Computed values

CaRhGe2 (C2/m, monoclinic), Ge_Rh⁰, 32-atom supercell, referenced to the pure elements | WC (remark: doubtful: it includes the strain energy of another functional's geometry) | defect formation energy: 1.0 eV
(010)-oriented Pb5Se4Te surface (Immm, orthorhombic), 9.3 Å thick layer | DFT (r2SCAN) | ionization potential: 4.6 eV
Ag3AuC4N4S4 (P1, triclinic) | DFT (r2SCAN) | mean distance from Au to its nearest neighbour: 2.003 Å
tetragonal scheelite bismuth vanadate, Re_V, substituted fraction x = 1/4 | RS-DDH | calculated widest gap near the Fermi level: 1.673 eV | calculated gap between filled and empty levels: 0.000 eV
Sc5Ag4In (P4/mmm, tetragonal) | DFT (LDA) | calculated band gap: 0.0 eV
iron(II) tantalate (FeTa2O6) (C2/m, monoclinic), V_Ta⁰, cell size N_atoms = 36 | DFT (r2SCAN) | calculated widest gap near the Fermi level: 1.510 eV | calculated gap between filled and empty levels: 1.510 eV
(100)-oriented CoIn2 surface (Fddd, orthorhombic), 6.4 Å thick layer | DFT-PBEsol | work function: 4.1 eV
HfZr2TiO8 (Imm2, orthorhombic) | DFT-PBEsol | volume: 12 Å³ per atom
CaYAgS3 (P2_1/m, monoclinic) | MACE-MPA-0 (machine-learned potential) (remark: doubtful: the cell is unstable against strain in DFT) | shear modulus (Hill average): 24.35 GPa | Young's modulus (Hill average): 63.48 GPa | Poisson's ratio (Hill average): 0.303 | longitudinal speed of sound in a polycrystal: 4.603 km/s | transverse speed of sound in a polycrystal: 2.446 km/s | elastic Debye temperature: 287.6 K
RuSn2 (I4/mcm), In substituting for Ru, 1 in 8 | SOGGA11 | density of states within about 0.4 eV of the Fermi level: 0.482 states/eV per atom
Sc4Sb3Te (Cmmm, orthorhombic) | hybrid DFT (HSE06) | density of states within about 0.4 eV of the Fermi level: 0.263 states/eV per atom
(100)-oriented BaSr2Pd2 surface (Cmc2_1, orthorhombic), 4.5 Å thick layer | DFT (r2SCAN) | mean distance to the nearest neighbour: 3.084 Å | distance between the film's outermost nuclei: 3.735 Å | shortest distance between two atoms: 3.022 Å
iridium (Ir) (P6_3/mmc, hexagonal), (0001) surface plane, 6.6 Å thick layer | hybrid DFT (HSE06) | density of states within about 0.2 eV of the Fermi level: 1.062 states/eV per atom
TiVSn (I4/mmm) | DFT-PBEsol | elastic constant C33: 233.1 GPa | elastic constant C44: 28.64 GPa | Poisson's ratio (Hill average): 0.379
Hf3NbMn8 (P3m1, trigonal), Mo_Hf (next to 1 Hf, 12 Mn and 3 Nb), substituted fraction x = 1/9 | DFT-PBEsol | density of states within about 0.4 eV of the Fermi level: 1.369 states/eV per atom | spin polarisation near the Fermi level: 2.10 % | largest spin moment on one atom: 0.442 μB
Sr2Ag2Ge (C2/c), (100) surface, 9.8 Å film | PET-OMat-S (machine-learned potential) | surface energy: 0.5 J/m²
Ta3W4N7 (P-6m2) | DFT-PBEsol | density of states within about 0.4 eV of the Fermi level: 0.407 states/eV per atom | shear modulus (Hill average): 206.0 GPa | Young's modulus (Hill average): 524.5 GPa | elastic constant C11: 676.9 GPa | elastic constant C12: 191.5 GPa | elastic constant C13: 245.3 GPa
NaBa3Ta2O9 (P-3m1, trigonal) | DFT-PBEsol | density of states within about 0.4 eV of the Fermi level: 0.652 states/eV per atom
(010)-oriented Hf3Ti2TaN6 surface (C2/m, monoclinic), 9.3 Å thick layer | DFT (r2SCAN) | density of states within about 0.2 eV of the Fermi level: 0.423 states/eV per atom
TiFe2Al (P4/mmm), Cd substituting for Al, 25% Cd | DFT-PBEsol | lattice constant a: 4.065 Å | lattice constant c: 2.975 Å | mean distance from the doped site to its 8 nearest neighbours: 2.577 Å | change in volume per atom: 3.179 %
GdNbO4 (C2/c), (110) surface, 4.8 Å film | DFT-PBEsol | electron affinity: 3.0 eV
CaPtPdGa2 (P4/nmm, tetragonal), Ga_Pd⁰, 30-atom supercell, referenced to the pure elements | DFT (r2SCAN) | defect formation energy: 1.0 eV
MgMnIn4Se5S3 (P1, triclinic) | DFT-PBEsol | mean distance from Se to its 4 nearest neighbours: 2.674 Å
germanium carbide (GeC) (P2/m, monoclinic), two-dimensional (2D) nanosheet, 3-layer slab | r2SCAN+D3(BJ) | cleavage energy: 0.4 J/m²